Calculations on the oxygen vacancy with an added nitrogen atom near the interface of amorphous Al2O3 deposited on β-Ga2O3(-201) (a-Al2O3 side of interface 2, d = 0.7 Å) with r2SCAN (remark: one site in one model; a metastable level in HSE06; the glass itself may hold the carrier; the defect moves or rebonds away from this site; includes a wider rearrangement of the stack; the same calculation in HSE06 missed its lab check) yield an ε(+3/+2) above the β-Ga2O3 valence band maximum of 0.79 eV.
With r2SCAN, we obtain for the V_O + 2H defect close to the β-Ga2O3(-201)/amorphous SiO2 interface (1.0 Å deep, β-Ga2O3 side of interface 1) (remark: one site in one model; a metastable level in HSE06; the passivant doesn't stay bonded at the defect; includes a wider rearrangement of the stack; its depth differs with its charge; the same calculation in HSE06 missed its lab check) an ε(+3/+2) above the β-Ga2O3 valence band maximum of 0.19 eV.